First-principles data

ScPSe<sub>3</sub>S in P-1, #2 by r2SCAN+rVV10 → area-normalized exfoliation energy 16.4 meV/Å^2, exfoliation energy 58 meV atom⁻¹, depth of the monolayer valence band maximum below the vacuum level 6.26 eV, 1L electron affinity 4.55 eV
Ti<sub>8</sub>CN<sub>4</sub> (10-11) in R-3m, #166, outermost layer half a layer of N, subsurface 4 Ti by r2SCAN → surface energy 2.85 J/m²
La3YO6 in R-3, Cl on O's site, site 18f at 0.03 0.21 0.41 by r2SCAN with HSE06 band edges → zero-phonon line (ZPL) for hole capture at q = 0 4.77 eV, relaxation energy for hole capture in charge state 0 0.99 eV, avg. phonon energy (h⁺ capture at q = 0) 44 meV, lower-bound estimate of the Huang–Rhys parameter S for hole trapping in charge state 0 22.7, ΔE<sub>b</sub> (classical, nonradiative hole capture, q = 0) 3.60 eV, PL peak position for radiative hole capture by the 0 charge state 3.78 eV
Sr3BiP in Pnma, (010) surface, ending in half a plane of SrBi over Sr, from the bulk band edges by HSE06 → ionization potential 3.92 eV
BiSbTe<sub>3</sub> in P2/m, #10, Zr<sub>Bi</sub> center by DD-RSH-CAM (remark: further charges may be stable) → ε(+1/0) − E<sub>v</sub> 0.49 eV, E<sub>c</sub> − ε(+1/0) 0.00 eV
In<sub>2</sub>CoZr<sub>6</sub> in P-62m, #189, Va<sub>Co</sub><sup>0</sup> center, Co-rich growth conditions by r2SCAN → unrelaxed defect formation energy 1.93 eV, change in net magnetisation -1 Bohr magnetons
4H-silicon carbide, Ge<sub>Si</sub>–O<sub>C</sub> pair by HSE06 → pairing energy for Fermi energy at the valence band edge (energy released on pairing) 0.11 eV, pairing energy for Fermi energy at mid-gap (energy released on pairing) 0.11 eV, pairing energy for Fermi energy at the conduction band edge (energy released on pairing) 0.52 eV, pairing energy for neutral defects (energy released on pairing) 0.52 eV
nickel subsulfide (01-12) in R32, #155, outermost layer half a layer of S, subsurface Ni by r2SCAN → scalar surface stress ½ Tr f (positive if tensile) 0.5 N/m
aluminum niobate (011) in P2/c, #13, outermost layer O, subsurface Al, from the bulk band edges by HSE06 → conduction band minimum below the vacuum level 3.17 eV
CuIn<sub>x</sub>B<sub>1−x</sub>S<sub>2</sub> (x = 0.625) in I-42d, #122, randomly mixed alloy by r2SCAN → mixing energy 62.0 meV atom⁻¹, ΔH<sub>mix</sub>/[x(1 − x)] 1.058 eV per shared site, ρ<sub>calc</sub> 4.60 g cm⁻³, departure of the cell volume from Vegard's law (positive if larger) 0.2 %
K2HgO2 in I4/mmm, (110) surface, ending in K2HgO2 over K2HgO2, from the bulk band edges by HSE06 → conduction band minimum below the vacuum level 1.59 eV
IrRhHf<sub>2</sub>As<sub>2</sub> in Pm, #6, Sn<sub>As</sub> center, 1b site (0.62, 0.5, 0.38), under growth conditions most favorable to the defect by r2SCAN with HSE06 band edges → defect formation energy of the 0 charge state for E<sub>F</sub> at the valence band edge 0.44 eV, defect formation energy of the -1 charge state for E<sub>F</sub> at the valence band edge 0.45 eV
LiNbO2 in R3m, Cl on O's site, site 3a at 0 0 0.42 by r2SCAN with HSE06 band edges (remark: further charges may be stable) → ε(+1/0) − E<sub>v</sub> 1.52 eV, E<sub>c</sub> − ε(+1/0) 0.93 eV
Zr<sub>1−x</sub>Mg<sub>x</sub> (x = 0.75) in P6<sub>3</sub>/mmc, #194, randomly mixed alloy by r2SCAN → volume per atom 22.5 Å³/atom
Ga<sub>2</sub>Sr<sub>3</sub>P<sub>4</sub> in C2/c, #15, Nd<sub>Sr</sub> center, Wyck. 4e, frac. coords [0, 0.1, 0.25] by r2SCAN with HSE06 band edges → zero-phonon line (ZPL) for hole capture at q = 0 1.49 eV, relaxation energy for hole capture in charge state 0 0.14 eV, PL peak position for radiative hole capture by the 0 charge state 1.35 eV, emission bandwidth at 300 K for hole capture by a center of charge 0 0.20 eV
ilmenite lithium niobate, Va<sub>Li</sub><sup>0</sup> center, Li-rich growth conditions by r2SCAN → unrelaxed defect formation energy 6.37 eV